formula & symmetry & case & functional & computed energy band gap [eV] & experiment \\
\hline
CdPSeS2 & C2/m & - & LDA & 1.30 & - \\
Li2K2SSe & P4mm & - & CAM-B3LYP & 6.63 & - \\
Cs4H4SeS3 & Cm & - & r²SCAN+D3(BJ)-ATM & 3.50 & - \\
rocksalt InAs & - & +1% biaxial strain parallel to (001) & vdW-DF3-opt2 & 0.00 & unstrained InAs (zincblende, F-43m): band gap = 0.36 eV (298 K) \\
RbScTeSe & P1 & - & r2SCAN & 1.42 & - \\
SnCuLaS3 & P21/m & -1% biaxial strain parallel to (001) & HSE06 & 1.93 & - \\
TiBr2Cl & P1 & - & HSE06+D3(BJ) & 2.29 & - \\
VIrRhZn & Imm2 & - & HSE06 & 0.00 & - \\